Simulation summary

- Si-N bond breaking by H2O (aqueous, Si3N4 cluster model SiF$_3$-N(SiH$_3$)$_2$), competing associative path, not the lowest found, 2 extra explicit waters, pure water: DLPNO-CCSD(T)/CBS//B3LYP-D4 plus ωB97M-V/SMD solvation (remark: this method missed its lab check; ωB97M-V's Si-N barriers are far below those from measured etch rates) free energy of activation ΔG$_{act}$ (25 °C, max. rise from reactants or any prior minimum) 55.3 kJ mol⁻¹